DFT results

| compound | symmetry | case | theory | m_loc(Ni), q = 0, PAW-sphere projection [Bohr magnetons] | m_loc(Ni), q = -1, PAW-sphere projection [Bohr magnetons] | m_loc(Ni), q = -2, PAW-sphere projection [Bohr magnetons] |
|---|---|---|---|---|---|---|
| rhombohedral yttrium oxide fluoride | R-3m | Ni dopant on an Y site (Ni_Y) | r2SCAN | 1.92 | 1.68 | 0.96 |